Simulation summary

orthorhombic Nb$_6$Mo$_5$Ge (Immm), (001) face, d$_{slab}$ = 6.8 Å | r2SCAN+SOC (remark: doubtful: it includes the strain energy of another functional's geometry) | surface energy 2.97 J/m2
Ba2Sc2O5 (Pbam), Cs substituting for Ba, 1 in 8 | TASK | net spin moment of the cell 0.902 μB | largest spin moment on one atom 0.193 μB
rhombohedral Cu$_6$Al (R$\bar{3}$m), (11$\bar{2}$0) face, d$_{slab}$ = 3.9 Å | HSE06 hybrid DFT | theoretical band gap 0.00 eV
ScIn2Ga3N6 (Cm) | mBEEF | theoretical widest gap near the Fermi level 1.444 eV | theoretical gap between filled and empty levels 1.444 eV
InAlAsSb (Pmn21), (110) surface, 3.7 Å film | optB86b-vdW | ionization energy 5.31 eV
BaCoS2O8 (C2/m) | B3PW91 | reflectance at 589 nm 5.152 % | refractive index at 589 nm 1.587 | extinction coefficient at 589 nm 0.000 | refractive index at 193 nm 1.742 | extinction coefficient at 193 nm 0.018
rhombohedral Ag$_3$Cu$_4$ (R$\bar{3}$m) | MACE-MPA-0 (machine-learned potential) | elastic constant C44 27.20 GPa | Poisson's ratio (Hill average) 0.357 | longitudinal speed of sound in a polycrystal 4.022 km/s | transverse speed of sound in a polycrystal 1.895 km/s | elastic Debye temperature 258.5 K
rhombohedral Ni$_5$Sn (R32), neutral missing Ni atom (next to 9 Ni and 3 Sn), simulation box of 24 atoms | r2SCAN meta-GGA | mean outward shift of the defect site's first shell of neighbours -0.013 Å | largest shift of a host atom 0.146 Å